Simulation summary

Compound  Case  Theory  Remark  log10 of the Mo(110)/SiO2 uptake rate ratio at 150 °C  log10 of the Mo(110)/SiO2 uptake rate ratio at 250 °C
clean molybdenum (110) versus OH-terminated amorphous SiO2 (4.1 OH/nm²)  initial uptake of tetrakis(dimethylamido)molybdenum after the inhibitor (dimethylamino)trimethylsilane (100 Pa; a layer with a one-molecule gap in each cell wherever it stays), precursor at 10 Pa  transition-state theory on rev-vdW-DF2//r2SCAN+rVV10 (no better than guessing on published processes)  this method missed its lab check on sticking probabilities; first steps on ideal surfaces, not a film's selectivity; one patch of a glass that a learned potential made; the slab has a lower form; this approach missed its lab check on selectivity; uptake on Mo(110) may be too high; uptake on SiO2 is rough  15.7  14.4